DFT results

4H-silicon carbide, v_Si-S_C associate, 4H polytype, charge +1, spin 3/2, on the hexagonal site of Si and the quasi-cubic site of C, about Cs symmetry, nucleus: C with 4 Si at 1.88 to 1.90 Å, 2.91 Å from the atom with the most spin, mean of 2 alike | DD-PBE0 on HSE06 geometries (remark: a state with opposed spins is lower; the ground state is unsure) | A_iso(¹³C): 5.99 MHz | axial component b of the carbon-13 hyperfine tensor (A∥ = a + 2b): 1.51 MHz | net unpaired spin inside the atomic Voronoi polyhedron: 0.041 electrons